Simulation summary

RPBE gives a Si dangling bond (backed by three Si, a centre of the Pb family) near the interface of SiO2 on Si0.75Ge0.25(110) pseudomorphic to Si (0.9 Å into the Si0.75Ge0.25 from interface 1, total charge 0, reaction: Si• + HF → Si-F + H) (remark: one path at one site in one model; the released atom ends up bonded, not free; not checked against measurements) a forward barrier height of 0.91 eV, a reverse activation energy of 1.10 eV and a ΔE_rxn of -0.19 eV. r²SCAN gives an O atom (bonded to 1 In and 2 Zn; 3.91 Å from the defect) at interstitial H (charge -1; as a hydroxyl; nearest metals Zn at 2.3 Å, In at 2.6 Å, Ga at 2.7 Å, In at 2.8 Å and Ga at 2.8 Å) in amorphous In-Ga-Zn oxide (In:Ga:Zn = 1:1:4) (remark: not checked against measurements; a learned potential made the glass; it may ionize in a larger cell; metals trap two of the electrons, and in HSE06 such forms are almost never as stable as charge +1; without the cell's charged background, about 0.2 eV higher per unit of positive charge; with the core hole its sign may differ) an initial-state contribution to the O 1s binding energy shift from the average over O atoms in the defect-free film of -0.42 eV and an initial-state O 1s core-level binding energy shift relative to the same atom in the defect-free structure of -0.27 eV. CCSD(T)//ωB97X-D3(BJ) gives dissociative electron attachment to gas-phase SO2Cl yielding SO2⁻ + Cl (remark: not checked against measurements) a thermochemical threshold at 0 K of -0.77 eV. HISS predicts that an O vacancy near the interface of amorphous ZrO2 on amorphous Al2O3 (5.7 Å into the amorphous ZrO2 from interface 1, at a site bonded to 3 Zr, Fermi level at the VBM of amorphous ZrO2, against O2 molecules) (remark: one site in one model; a lower structure may be missing; not checked against measurements) has a formation energy for a defect charge of +2 of -3.69 eV. r2SCAN-D4/SMD//B3LYP-D4 with 12 explicit outer waters gives the reaction of [Zn(C2H7NO)(H2O)4]²⁺ with C2H7NO in water to give [Zn(C2H7NO)2(H2O)2]²⁺ and 2 H2O (ligand, in any protonation state: ethanolamine) (remark: the same calculation in ωB97M-V/SMD missed its lab check; the method's mean absolute error on like measurements is 1.9 log units) a base-10 logarithm of the binding constant K at 25 °C of 1.9. rev-vdW-DF2 predicts that HCOOH* → COOH* + H* on Mo(111) has a breaking C-H bond distance at the TS of 1.31 angstrom, a modulus of the imaginary harmonic frequency of the transition structure on a rigid slab of 273 cm-1, a Bader charge on the adsorbate in the transition state (net) of -0.90 e and a ZPE difference between transition state and initial state of -0.11 eV. PBEsol on rescaled r2SCAN geometries predicts that a free-standing wire, 1.99 nm across and running along [110], of cubic Cu (Fm-3m) (69 atoms/cell) has a DOS at E_F of 0.348 states/(eV atom). HSE06 on r2SCAN+rVV10 geometries gives wurtzite AlN with Zn replacing Al at the 180° domain wall on (11-20) (armchair inversion domain boundary, defect charge state -1, one defect per 107 Å² of wall area, wall kept planar as it moves) (remark: not checked against measurements; uncorrected for its images' field, which can attract the wall) an activation energy for the domain wall to step through the defect (easier direction) of 1.945 eV, an E_b (wall step through the defect, harder direction) of 1.945 eV, an overall barrier to wall passage through the defect, lower-barrier direction of 2.091 eV and an overall DW propagation barrier across the defect site (harder direction) of 2.091 eV.